cubic ZrN, +6.75% shear strain between [001] and [110] by rSCAN (remark: doubtful) -> E(ε) − E(0) 20.05 meV atom⁻¹